Simulation summary

the reaction Rh(CH2CHCHCH2)(Cp)* → Rh(Cp)* + CH2CHCHCH2* on Rh(100) was studied in harmonic transition-state theory on rev-vdW-DF2 (remark: this method missed its lab check on barriers; it probably has a faster way to split), where its log10 of the backward rate constant in s⁻¹ (300 °C, per site at unit coverages) equals 3.2 and its log10 of the reaction probability per collision from the gas (300 °C) equals 0.0.